Calculated properties

amorphous multicomponent oxide with In, Ga and Zn cations in a mole ratio of 1:3:6, O atom (bonded to 1 In, 1 Ga and 2 Zn; 3.87 Å from the defect) at interstitial H (charge -1; as a hydroxyl; nearest metals Ga at 2.5 Å, Zn at 2.7 Å, Ga at 2.8 Å, Zn at 2.9 Å and In at 2.9 Å) by DFT-r2SCAN (remark: not checked against measurements; a learned potential made the glass; metals trap two of the electrons, and in HSE06 such forms are almost never as stable as charge +1; includes a lasting rearrangement of the glass; without the cell's charged background, about 0.2 eV higher per unit of positive charge; with the core hole its sign may differ) => O 1s binding energy shift in the initial-state approximation, relative to the O mean in the pristine film 0.15 eV, initial-state contribution to the O 1s binding energy shift, referenced to the same atom with no defect present 0.25 eV
amorphous multicomponent oxide with In, Ga and Zn cations in a mole ratio of 2:1:3, O atom (bonded to 2 In and 2 Zn; 2.96 Å from the defect) at interstitial H (charge +1; as a hydroxyl; nearest metals Zn at 2.4 Å, Zn at 2.4 Å, In at 2.5 Å, In at 2.6 Å and In at 2.7 Å) by DFT-r2SCAN (remark: not checked against measurements; a learned potential made the glass; without the cell's charged background, about 0.2 eV higher per unit of positive charge; with the core hole its sign may differ) => O 1s binding energy shift in the initial-state approximation, relative to the O mean in the pristine film -0.02 eV, initial-state contribution to the O 1s binding energy shift, referenced to the same atom with no defect present 0.04 eV
amorphous Ga-Zn-O with Ga:Zn = 5:1, O atom (bonded to 1 Ga and 2 Zn; 2.08 Å from the defect) at interstitial H (charge +1; as a hydroxyl; nearest metals Ga at 2.4 Å, Zn at 2.6 Å, Ga at 2.6 Å, Zn at 3.1 Å and Ga at 3.1 Å) by DFT-r2SCAN (remark: not checked against measurements; a learned potential made the glass; includes a lasting rearrangement of the glass; without the cell's charged background, about 0.2 eV higher per unit of positive charge; with the core hole its sign may differ) => O 1s binding energy shift in the initial-state approximation, relative to the O mean in the pristine film -0.06 eV, initial-state contribution to the O 1s binding energy shift, referenced to the same atom with no defect present 0.39 eV
amorphous multicomponent oxide with In, Ga and Zn cations in a mole ratio of 2:3:1, O atom (bonded to 1 In and 2 Ga; to 2 In and 2 Ga without the defect; 3.28 Å from the defect) at an O vacancy holding one H (charge +1; as H on metal; the missing O was bonded to 1 In, 1 Ga and 2 Zn; nearest metals Zn at 1.9 Å, Zn at 2.0 Å, Ga at 2.1 Å, In at 2.4 Å and In at 3.3 Å) by DFT-r2SCAN (remark: not checked against measurements; a learned potential made the glass; without the cell's charged background, about 0.2 eV higher per unit of positive charge; with the core hole its sign may differ) => O 1s binding energy shift in the initial-state approximation, relative to the O mean in the pristine film 0.65 eV, initial-state contribution to the O 1s binding energy shift, referenced to the same atom with no defect present -0.13 eV
amorphous Ga-Zn-O with Ga:Zn = 1:1, O atom (bonded to 1 Ga and 3 Zn; 3.75 Å from the defect) at interstitial H (charge -1; as a hydroxyl; nearest metals Zn at 2.4 Å, Ga at 2.4 Å, Zn at 2.4 Å, Zn at 2.6 Å and Ga at 3.2 Å) by DFT-r2SCAN (remark: not checked against measurements; a learned potential made the glass; metals trap two of the electrons; includes a lasting rearrangement of the glass; without the cell's charged background, about 0.2 eV higher per unit of positive charge; with the core hole its sign may differ) => O 1s binding energy shift in the initial-state approximation, relative to the O mean in the pristine film -0.07 eV, initial-state contribution to the O 1s binding energy shift, referenced to the same atom with no defect present -0.09 eV
amorphous multicomponent oxide with In, Ga and Zn cations in a mole ratio of 5:1:3, O atom (bonded to 2 In and 2 Zn; to 1 In and 2 Zn without the defect; 3.49 Å from the defect) at an O vacancy with one H 3.0 Å away (charge -1; as H on metal; the missing O was bonded to 1 Ga and 2 Zn; the metals nearest to the vacant site are Ga at 1.6 Å, Zn at 1.7 Å, Zn at 2.0 Å, Zn at 3.0 Å and Zn at 3.2 Å) by DFT-r2SCAN (remark: not checked against measurements; a learned potential made the glass; it may ionize in a larger cell; metals trap two of the electrons, and in HSE06 such forms are almost never as stable as charge +1; without the cell's charged background, about 0.2 eV higher per unit of positive charge; with the core hole its sign may differ) => O 1s binding energy shift in the initial-state approximation, relative to the O mean in the pristine film -0.46 eV, initial-state contribution to the O 1s binding energy shift, referenced to the same atom with no defect present 0.12 eV
amorphous multicomponent oxide with In, Ga and Zn cations in a mole ratio of 5:1:6, O atom (bonded to 1 Ga and 3 Zn; 3.63 Å from the defect) at interstitial H (charge -1; as H on metal; nearest metals Zn at 1.6 Å, Zn at 1.7 Å, In at 3.1 Å, In at 3.4 Å and Zn at 3.4 Å) by DFT-r2SCAN (remark: not checked against measurements; a learned potential made the glass; usually not the lowest form at this charge; includes a lasting rearrangement of the glass; without the cell's charged background, about 0.2 eV higher per unit of positive charge; with the core hole its sign may differ) => O 1s binding energy shift in the initial-state approximation, relative to the O mean in the pristine film 0.28 eV, initial-state contribution to the O 1s binding energy shift, referenced to the same atom with no defect present -0.47 eV
amorphous multicomponent oxide with In, Ga and Zn cations in a mole ratio of 4:1:1, O atom (bonded to 3 In; 2.04 Å from the defect) at interstitial H (charge +1; as a hydroxyl; nearest metals In at 2.5 Å, In at 2.5 Å, In at 2.8 Å, In at 3.0 Å and In at 3.3 Å) by DFT-r2SCAN (remark: not checked against measurements; a learned potential made the glass; without the cell's charged background, about 0.2 eV higher per unit of positive charge; with the core hole its sign may differ) => O 1s binding energy shift in the initial-state approximation, relative to the O mean in the pristine film -0.21 eV, initial-state contribution to the O 1s binding energy shift, referenced to the same atom with no defect present 0.13 eV
amorphous In-Zn oxide (In:Zn = 5:1), O atom (bonded to 3 In; 3.28 Å from the defect) at an O vacancy (charge +2; the missing O was bonded to 3 In; nearest metals In at 2.1 Å, In at 2.1 Å, In at 2.7 Å, Zn at 3.0 Å and In at 3.8 Å) by DFT-r2SCAN (remark: not checked against measurements; a learned potential made the glass; without the cell's charged background, about 0.2 eV higher per unit of positive charge; with the core hole its sign may differ) => O 1s binding energy shift in the initial-state approximation, relative to the O mean in the pristine film -0.24 eV, initial-state contribution to the O 1s binding energy shift, referenced to the same atom with no defect present 0.29 eV
amorphous InGaZnO4 with a low mass density of 5.24 g cm⁻³, O atom (bonded to 1 Ga and 2 Zn; 2.75 Å from the defect) at an O vacancy with one H 2.4 Å away (charge -1; as H on metal; the missing O was bonded to 1 Ga and 2 Zn; the metals nearest to the vacant site are Zn at 1.5 Å, Ga at 1.6 Å, Zn at 1.6 Å, Zn at 3.5 Å and Ga at 3.6 Å) by DFT-r2SCAN (remark: not checked against measurements; a learned potential made the glass; metals trap two of the electrons, and in HSE06 such forms are almost never as stable as charge +1; without the cell's charged background, about 0.2 eV higher per unit of positive charge; with the core hole its sign may differ) => O 1s binding energy shift in the initial-state approximation, relative to the O mean in the pristine film -0.26 eV, initial-state contribution to the O 1s binding energy shift, referenced to the same atom with no defect present 0.11 eV
amorphous multicomponent oxide with In, Ga and Zn cations in a mole ratio of 2:1:2, O atom (bonded to 4 In; 3.75 Å from the defect) at an O vacancy (charge 0; the missing O was bonded to 1 In, 1 Ga and 1 Zn; nearest metals Ga at 1.7 Å, Zn at 1.8 Å, Zn at 2.6 Å, In at 2.9 Å and Ga at 3.7 Å) by DFT-r2SCAN (remark: not checked against measurements; a learned potential made the glass; with the core hole its sign may differ) => O 1s binding energy shift in the initial-state approximation, relative to the O mean in the pristine film -0.11 eV, initial-state contribution to the O 1s binding energy shift, referenced to the same atom with no defect present -0.06 eV
amorphous multicomponent oxide with In, Ga and Zn cations in a mole ratio of 1:2:1, O atom (of a hydroxyl; neighbours Ga at 1.85 Å (which has 4 O), Zn at 2.10 Å (4 O), Zn at 2.23 Å (3 O); H at 1.017 Å; 1.02 Å from the defect) at interstitial H (charge -1; as a hydroxyl; nearest metals Ga at 2.2 Å, Zn at 2.4 Å, Zn at 2.5 Å, Ga at 2.5 Å and Zn at 2.6 Å) by DFT-r2SCAN (remark: not checked against measurements; a learned potential made the glass; metals trap two of the electrons, and in HSE06 such forms are almost never as stable as charge +1; includes a lasting rearrangement of the glass; without the cell's charged background, about 0.2 eV higher per unit of positive charge; with the core hole its sign may differ) => O 1s binding energy shift in the initial-state approximation, relative to the O mean in the pristine film 0.26 eV, initial-state contribution to the O 1s binding energy shift, referenced to the same atom with no defect present -0.54 eV